Simulation summary

[r2SCAN] Ca2Ir2Zn3Al [Cm]: principal EFG component Vzz at the Al site = 3.24 ×10²¹ V/m², Al-site field-gradient asymmetry parameter = 0.36, absolute value of eQV_zz/h at the aluminum nucleus = 11.5 MHz, highest Al NQR frequency = 3.37 MHz